Simulation summary

When the reaction RuCpEt(CO)2 → Ru(C5H5)Et(CO)* + CO (RuCpEt(CO)2 = dicarbonyl(cyclopentadienyl)(ethyl)ruthenium) at a full inhibitor layer of acetic acid (bound by AcOH + OH* → C2H3O2* + H2O; 3.4 per nm²), less one molecule per cell, on a-SiO2 with an OH site density of 4.1 sites/nm² (1.45 nm² cell) is calculated with r²SCAN+rVV10 (remark: an unconfirmed saddle; one patch of a glass that a learned potential made; the slab has a lower form), the reacting Ru-O distance at the transition state is 2.96 Å and the reacting Ru-C distance at the transition state is 2.90 Å. When the reaction [C6H5O]* + Ru(tmm)(CO)3 → [C6H5O]Ru(tmm)(CO)2* + CO (Ru(tmm)(CO)3 = tricarbonyl(trimethylenemethane)ruthenium) at a full inhibitor layer of phenol (bound by phenol → C6H5O* + ½ H2; 2.5 per nm²) on clean ruthenium (0001) surface (1.57 nm² cell) is calculated with r²SCAN+rVV10, the reacting Ru-O distance at the transition state is 3.04 Å and the reacting Ru-C distance at the transition state is 2.94 Å.